Simulation summary

| crystal | space group | case | method | remark | result |
|---|---|---|---|---|---|
| BaSr<sub>5</sub>Mg<sub>2</sub>Ag<sub>4</sub> | I4/mmm | - | PET-MAD-S 1.6 (machine-learned potential) | - | S-wave velocity of the polycrystalline material 1.726 km/s; Θ<sub>D</sub> (elastic) 179.9 K |
| AuScO<sub>2</sub> | R-3m | - | DFT (r2SCAN) | - | bulk modulus 150 GPa |
| MgTi<sub>2</sub>O<sub>4</sub> | Fd-3m | +2% [001] uniaxial strain, lateral dimensions fixed | PBEsol+DMFT | - | maximum PM-phase persistent d-shell moment 0.423 μB; instantaneous d-shell moment (maximum over sites) 1.346 μB; mass enhancement m*/m 1.794 |
| CsRbCd<sub>2</sub>P<sub>2</sub> | P-3m1 | - | DFT (r2SCAN) | - | ρ 4.444 g cm⁻³; mean nearest-neighbour distance 2.962 Å; lattice constant a 4.427 Å; cell length c 11.12 Å; mean distance between the rubidium site and the 12 closest atoms 3.694 Å |
| LuLaN<sub>2</sub> | R-3m | - | MS0 | - | effective mass of electrons 0.19 m_0 |
| MnPd<sub>2</sub>In | Fm-3m | biaxially strained by -1.5% in the (001) plane | LAK | - | net magnetic moment μ 1.1 μB/atom |
| LiAu<sub>2</sub>Si | Fm-3m | - | DFT (r2SCAN) | - | V/N 15 A^3/atom |
| Mg3ZnO4 | P-43m | at 4 GPa | DFT-PBEsol | without LO-TO splitting | maximum zone-center phonon frequency (no LO-TO splitting) 551 1/cm |
| Cd<sub>2</sub>HgBe<sub>2</sub>S<sub>5</sub> | R3m | - | DFT (r2SCAN) | - | V/N 21 A^3/atom |
| B<sub>2</sub>PAs | P-4m2 | pressurized to 8 GPa | hybrid DFT (HSE06) | - | computed electronic band gap 1.7 eV |
| CoNi<sub>3</sub>Ga<sub>4</sub>Ge<sub>4</sub> | I-42m | -3.6% [110] uniaxial strain, lateral dimensions fixed | DFT-PBEsol | without LO-TO splitting | maximum zone-center phonon frequency (no LO-TO splitting) 284 1/cm |
| Nb<sub>4</sub>W<sub>3</sub>Mo<sub>2</sub> | P-3m1 | - | DFT (r2SCAN) | - | lattice constant a 4.540 Å; cell length c 8.401 Å; ρ 12.35 g cm⁻³; mean nearest-neighbour distance 2.741 Å |
| irarsite (IrAsS) | P213 | - | r2SCAN+D3(BJ) | - | V/N 16 A^3/atom |
| Hf<sub>3</sub>V<sub>3</sub>C<sub>5</sub>N | P4/mmm | - | DFT (r2SCAN) | - | average DOS within approximately ±0.4 eV of the Fermi level 0.424 states/eV per atom; maximum site-projected spin moment 1.365 μB |
| Ti<sub>2</sub>RuRh | Fm-3m | - | PET-OMat-S (machine-learned potential) | - | V/N 15 A^3/atom |
| K2TeI6 | Fm-3m | - | DFT-PBEsol | - | effective mass of electrons 0.22 m_0 |